Computed values

Within mBEEF, Cs2MnF6 [P-3m1] (+2% biaxial strain in the (0001) plane) (remark: doubtful) is found to have an electron effective mass m* of 6.19 m_0.
Within r²SCAN, Bi1 O2 Sr2 Te3 Y1 [#8] (under biaxial strain of +1.2% in the (001) plane) (remark: doubtful) is found to have an electron effective mass m* of 0.92 m_0.